Calculated properties

## a-InGaZnO4 (low density, 5.24 g/cc), Ga atom (bonded to 4 O; 3.55 Å from the defect) at an O vacancy holding two H (charge +2; as one H on metal and a hydroxyl; the missing O was bonded to 2 In and 2 Zn; nearest metals In at 2.0 Å, In at 2.2 Å, Zn at 2.2 Å, Zn at 2.3 Å and Ga at 3.4 Å)
HSE06 on r²SCAN geometries results
remark: such values missed their lab check; a learned potential made the glass
quadrupole coupling C_Q of ⁷¹Ga: -24.6 MHz